Computed values

Within PBE+D3(BJ), rocksalt CaSe (Fm-3m, no. 225) (shear strain of +3.38% between the [001] and [110] directions) is found to have an energy relative to the unstrained cell of 2.449 meV/atom and a shear stress of 0.915 GPa.

Within LDA (VWN), Mo4S2SeTe5 (Pm) is found to have a calculated band gap of 0.53 eV.

rhombohedral Ga2Zn3O6 (R3m, no. 160) was studied in SevenNet-l3i5 (machine-learned potential), where its bulk modulus equals 155 GPa.

cubic PbGe (F-43m, no. 216) was studied in DFT (r2SCAN), where its density of states at the Fermi level equals 0.140 states/eV per atom.

tetragonal ScYN2 (P4/mmm, no. 123) was studied in MACE-MPA-0 (machine-learned potential), where its lowest optical phonon at the zone centre (negative if imaginary) equals -81.66 cm⁻¹.

Within MACE-MPA-0 (machine-learned potential), trigonal Co3Cd2MgO6 (P3m1, no. 156) is found to have a volume of 13.7 Å³ per atom.

Within DFT (r2SCAN), tetragonal RhLaGe3 (I4mm, no. 107) ((110) biaxial strain, ε = -3%) is found to have a volume of 19.2 Å³ per atom.

orthorhombic NbRuO4 (Cmmm, no. 65) ((100) biaxial strain, ε = +2.4%) was studied in DFT-PBEsol, where its longest distance from Ru to its first shell of neighbours equals 2.076 Å and its strain normal to the (100) plane equals -1.307 %.